r2SCAN+U gives CoLaB₃O₇ [Cmme, no. 67] a band gap pressure coefficient of -8.6 meV/GPa, a calculated ∂E_g/∂(ln V) of 1.75 eV, a calculated direct band gap deformation potential ∂E_g,dir/∂ln V of 1.75 eV, a fractional change in magnetic moment per fractional change in volume of 0.02 and an incompressibility K of 203 GPa.
r2SCAN gives Sr₂H₃B₅O₁₁ [C2, no. 5] a band gap pressure coefficient of 70.0 meV/GPa, a calculated ∂E_g/∂(ln V) of -6.00 eV and an incompressibility K of 85.8 GPa.
r2SCAN gives calcium silicon nitride [I4̄2d, no. 122] a band gap pressure coefficient of 18.1 meV/GPa, a calculated ∂E_g/∂(ln V) of -2.49 eV and an incompressibility K of 138 GPa.
r2SCAN predicts that YRbS₄ [P4/nbm, no. 125] has a band gap pressure coefficient of -9.1 meV/GPa, a calculated ∂E_g/∂(ln V) of 0.40 eV, a calculated direct band gap deformation potential ∂E_g,dir/∂ln V of 1.03 eV and an incompressibility K of 43.6 GPa.
r2SCAN predicts that Cu₃Er₃Sb₄ [I4̄3d, no. 220] (remark: 4f levels left out) has a band gap pressure coefficient of -0.7 meV/GPa, a calculated ∂E_g/∂(ln V) of 0.06 eV, a calculated direct band gap deformation potential ∂E_g,dir/∂ln V of -0.61 eV and an incompressibility K of 85.8 GPa.
r2SCAN predicts that AgRuF6 [R-3] has a band gap pressure coefficient of -89.3 meV/GPa, a calculated ∂E_g/∂(ln V) of 1.48 eV, a calculated direct band gap deformation potential ∂E_g,dir/∂ln V of 0.89 eV, a fractional change in magnetic moment per fractional change in volume of 0.14 and an incompressibility K of 16.6 GPa.
r2SCAN+U predicts that Cr₃AlFeMgO₈ [P1, no. 1] has a band gap pressure coefficient of 4.2 meV/GPa, a calculated ∂E_g/∂(ln V) of -0.81 eV, a calculated direct band gap deformation potential ∂E_g,dir/∂ln V of -0.84 eV, a fractional change in magnetic moment per fractional change in volume of 0.18 and an incompressibility K of 192 GPa.
r2SCAN+U gives FeBi₂₅O₃₉ [P1, no. 1] a band gap pressure coefficient of -48.4 meV/GPa, a calculated ∂E_g/∂(ln V) of 2.33 eV, a fractional change in magnetic moment per fractional change in volume of 0.00 and an incompressibility K of 48.2 GPa.